Calculations on the (101̄0) facet of trigonal Zr₂HfN₃ [P3̄m1, No. 164] (8.3-Å-thick slab) with DFT-LDA (remark: doubtful: it includes the strain energy of another functional's geometry) yield a surface energy of 3.18 J/m2.
With PBEsol+D3(BJ), we obtain for the (100) facet of tetragonal Al₄GaP₅ [I4̄, No. 82] (13.1-Å-thick slab) (remark: doubtful: it includes the strain energy of another functional's geometry) a surface energy of 1.81 J/m2.
Calculations on the (112̄0) facet of rhombohedral Al₅P₄As [R3m, No. 160] (3.9-Å-thick slab) with PET-OMAD-S+D3(BJ) (machine-learned potential) yield a surface energy of 1.05 J/m2.
With GGA-PBE, we obtain for the (001) facet of epsilon-dititanium nitride (7.5-Å-thick slab) (remark: doubtful: it includes the strain energy of another functional's geometry) a surface energy of 2.75 J/m2.
With r2SCAN meta-GGA, we obtain for the (0001) surface of alpha-quartz SiO2 [P3121] (9.1 Å film) (remark: doubtful: it includes the strain energy of another functional's geometry) a surface energy of 2.57 J/m2. Measurements on SiO2 (quartz, P3121) find a mean surface energy of 0.78 J/m² (powder).
With GGA-PBE, we obtain for the (111) facet of alpha-calcium fluoride (9.6-Å-thick slab) a surface energy of 0.37 J/m2. In experiments on it, the surface energy is 0.45 J/m² (single crystal, (111) face, low temperature, cleavage).
Calculations on the (100) surface of LiFeP [P4/nmm] (5.5 Å film) with GGA-PBEsol (remark: doubtful) yield a surface energy of 1.86 J/m2.
With MACE-MPA-0+D3(BJ) (machine-learned potential), we obtain for the (010) facet of monoclinic Ga₃As₂Sb [Cc, No. 9] (3.6-Å-thick slab) a surface energy of 0.63 J/m2.
Calculations on the (110) facet of cubic MnFe [Pm3̄m, No. 221] (5.9-Å-thick slab) with r2SCAN meta-GGA yield a surface energy of 2.13 J/m2.
Calculations on the (100) facet of monoclinic Co₃LiNa₂O₆ [C2/m, No. 12] (18.9-Å-thick slab) with GGA-PBE yield a surface energy of 0.69 J/m2.
With GGA-PBEsol, we obtain for the (001) surface of rock-salt CdS [Fm-3m] (10.8 Å film) a surface energy of 0.38 J/m2.
With GGA-PBEsol, we obtain for the (100) facet of orthorhombic MoTi [Cmmm, No. 65] (4.7-Å-thick slab) a surface energy of 2.70 J/m2.
Calculations on the (11-20) surface of MgPbCSe [R3m] (3.9 Å film) with vdW-DF-C09 (remark: doubtful: it includes the strain energy of another functional's geometry) yield a surface energy of 0.64 J/m2.
Calculations on the (010) facet of orthorhombic Th₂SiGe [Pmc2₁, No. 26] (17.6-Å-thick slab) with r2SCAN meta-GGA yield a surface energy of 1.52 J/m2.
With PET-OMat-S (machine-learned potential), we obtain for the (001) facet of tetragonal GeSiO₄ [P4̄2₁m, No. 113] (11.2-Å-thick slab) a surface energy of 2.30 J/m2.
With PBE+D3, we obtain for the (100) surface of Ca2Au2Pb [P4/mbm] (11.7 Å film) (remark: doubtful: it includes the strain energy of another functional's geometry) a surface energy of 1.16 J/m2.
With GGA-PBEsol, we obtain for the (112̄0) facet of hexagonal CuCaP [P6₃/mmc, No. 194] (4.0-Å-thick slab) a surface energy of 1.21 J/m2.
Calculations on the (112̄0) facet of hexagonal molybdenum phosphide [P6̄m2, No. 187] (8.0-Å-thick slab) with CHGNet 0.3.0 (machine-learned potential) yield a surface energy of 1.16 J/m2.
Calculations on the (101̄0) facet of rhombohedral NiCoSi₄ [R3̄m, No. 166] (5.4-Å-thick slab) with DFT-LDA (remark: doubtful: it includes the strain energy of another functional's geometry) yield a surface energy of 2.13 J/m2.
With GGA-PBEsol, we obtain for the (010) surface of V2SbTeS [P21/m] (8.3 Å film) a surface energy of 1.10 J/m2.
Calculations on the (110) facet of tetragonal AlInN₂ [I4̄2d, No. 122] (8.3-Å-thick slab) with PW91 (remark: doubtful: it includes the strain energy of another functional's geometry) yield a surface energy of 1.78 J/m2.
Calculations on the (010) surface of TiGe2 [Immm] (7.0 Å film) with PET-OMat-S (machine-learned potential) yield a surface energy of 1.39 J/m2.
Calculations on the (100) facet of tetragonal PdCoFe [I4mm, No. 107] (4.3-Å-thick slab) with GGA-PBE yield a surface energy of 1.83 J/m2.
With GGA-PBEsol, we obtain for the (100) surface of BiSi2NbO8 [I-4m2] (3.4 Å film) a surface energy of 0.73 J/m2.